Q: What does HSE06 give for a Ni_{Au}⁰ center in rhombohedral Au₂Ni₃Sn₂ intermetallic (R3̄m) (28-atom host supercell)?
A: The mean density of states in a window of roughly ±0.4 eV centred on E_F is 0.376 states/eV per atom.

Q: What does HSEsol give for a Vac_{Ti}⁰ center in tetragonal Sc₄TiAl₃ intermetallic (P4/mmm) (32-atom host supercell)?
A: The mean density of states in a window of roughly ±0.4 eV centred on E_F is 0.393 states/eV per atom, the spin polarisation near the Fermi level is -4.64 %, the M_tot per cell is 9.509 Bohr magnetons and the maximum local spin moment is 1.900 Bohr magnetons.

Q: What does HSE06 give for a Cu_{Ni}⁰ center in cubic TiNi₄Cu intermetallic (F4̄3m) (24-atom host supercell)?
A: The mean density of states in a window of roughly ±0.4 eV centred on E_F is 0.421 states/eV per atom.

Q: What does PBEsol give for a Vac_{Pt}⁰ center (next to 4 In and 8 Pt) in tetragonal WPt₆In intermetallic (P4/mmm) (32-atom host supercell)?
A: The mean density of states in a window of roughly ±0.4 eV centred on E_F is 0.641 states/eV per atom.

Task: estimate the r²SCAN result for an O_{N} center in hexagonal scandium tin nitride Sc₃SnN₂ (P6₃/mmc) (1 of 12 replaced).
Answer: mean density of states in a window of roughly ±0.4 eV centred on E_F 0.259 states/eV per atom

Task: estimate the r²SCAN+rVV10 result for hexagonal niobium manganese sulfide Nb₃MnS₆ (P6₃22).
Answer: mean density of states in a window of roughly ±0.4 eV centred on E_F 0.344 states/eV per atom, spin polarisation near the Fermi level 47.53 % and maximum local spin moment 4.240 Bohr magnetons

Q: What does HLE17 give for an As_{Ge} center in hexagonal magnesium palladium aluminum germanide Mg₃PdAl₃Ge₂ (P6̄2m) (As doping level: 8.33%)?
A: The mean density of states in a window of roughly ±0.4 eV centred on E_F is 0.237 states/eV per atom.

Q: What does HSE06 give for a neutral Si vacancy (next to 2 C and 2 Ge) in SnSi7C2Ge6 (Imm2) (32-atom cell)?
A: The mean density of states in a window of roughly ±0.4 eV centred on E_F is 0.193 states/eV per atom.

Q: What does optPBE-vdW give for a Ni_{Ir} center in monoclinic FeIr₄Co₃ intermetallic (C2/m) (1 of 16 replaced)?
A: The mean density of states in a window of roughly ±0.4 eV centred on E_F is 1.426 states/eV per atom, the spin polarisation near the Fermi level is -3.56 %, the M_tot per cell is 18.86 Bohr magnetons and the maximum local spin moment is 2.453 Bohr magnetons.

Q: What does LDA give for a Cr_{Ta} center (site 1 of 2) in 6R-tantalum disulfide (R3m) (1 of 8 replaced)?
A: The mean density of states in a window of roughly ±0.4 eV centred on E_F is 0.501 states/eV per atom, the spin polarisation near the Fermi level is -5.08 %, the M_tot per cell is 2.708 Bohr magnetons and the maximum local spin moment is 2.340 Bohr magnetons.

Task: estimate the r²SCAN result for a Ru_{Rh} center in tetragonal Rh₂Pd intermetallic (I4/mmm) (1 of 18 replaced).
Answer: mean density of states in a window of roughly ±0.4 eV centred on E_F 1.525 states/eV per atom

Q: What does SOGGA11 give for orthorhombic CoNi₄Al₃ intermetallic (Cmmm)?
A: The mean density of states in a window of roughly ±0.4 eV centred on E_F is 0.721 states/eV per atom.

Q: What does HSE06 give for Al substituting for Ge (site 2 of 2) in Y2Ge (P31m) (1 in 9)?
A: The mean density of states in a window of roughly ±0.4 eV centred on E_F is 0.883 states/eV per atom.

Q: What does BEEF-vdW give for rhombohedral platinum copper selenide Pt₄CuSe₈ (R3̄m)?
A: The mean density of states in a window of roughly ±0.4 eV centred on E_F is 0.243 states/eV per atom.

Task: estimate the MS-PBEl result for tetragonal yttrium iron arsenide YFe₄As₂ (P4₂/mnm).
Answer: mean density of states in a window of roughly ±0.4 eV centred on E_F 0.786 states/eV per atom, spin polarisation near the Fermi level -16.79 % and maximum local spin moment 1.977 Bohr magnetons

Task: estimate the LDA result for a Si_{C}⁰ center (site 2 of 2) in monoclinic GeSi₁₁C₂ (Cm) (28-atom host supercell).
Answer: mean density of states in a window of roughly ±0.4 eV centred on E_F 0.057 states/eV per atom

Q: What does PBEsol give for a neutral C interstitial in TiV4Cr (C2/m) (24-atom cell)?
A: The mean density of states in a window of roughly ±0.4 eV centred on E_F is 1.333 states/eV per atom.

Task: estimate the mBEEF result for a La_{Ta} center (site 1 of 2) in 6R-tantalum diselenide (R3m) (1 of 8 replaced) (remark: doubtful: the cells may differ in a second way, such as a distortion that only some of them made, so their differences needn't come from the stated change).
Answer: mean density of states in a window of roughly ±0.4 eV centred on E_F 0.455 states/eV per atom

Q: What does HSE03 give for a Li_{Pd} center in tetragonal yttrium palladium zinc germanide YPdZnGe₂ (I4̄m2) (1 of 5 replaced)?
A: The mean density of states in a window of roughly ±0.4 eV centred on E_F is 0.194 states/eV per atom.

Task: estimate the LDA result for a Fe_{Te} center in trigonal Pt₃TeSSe₄ (P3m1) (1 of 4 replaced).
Answer: mean density of states in a window of roughly ±0.4 eV centred on E_F 0.374 states/eV per atom, spin polarisation near the Fermi level -16.74 %, M_tot per cell 3.041 Bohr magnetons and maximum local spin moment 2.954 Bohr magnetons

Task: estimate the mBEEF result for a neutral O interstitial in Pd5Si (Cmcm) (36-atom cell).
Answer: mean density of states in a window of roughly ±0.4 eV centred on E_F 0.641 states/eV per atom

Task: estimate the r²SCAN result for a Si_{Mo}⁰ center in orthorhombic titanium molybdenum silicide Ti₄MoSi₃ (Cmmm) (32-atom host supercell).
Answer: mean density of states in a window of roughly ±0.4 eV centred on E_F 0.704 states/eV per atom

Q: What does PBEsol+SOC give for trigonal barium iron lead oxide Ba₃Fe₂PbO₉ (P3̄m1)?
A: The mean density of states in a window of roughly ±0.4 eV centred on E_F is 0.262 states/eV per atom, the maximum local spin moment is 3.086 Bohr magnetons and the maximum on-site orbital magnetic moment (absolute value) is 0.017 Bohr magnetons.

Q: What does r²SCAN+SOC give for tetragonal Ca₂Pd₃AuGa₄ intermetallic (P4̄m2)?
A: The mean density of states in a window of roughly ±0.4 eV centred on E_F is 0.493 states/eV per atom.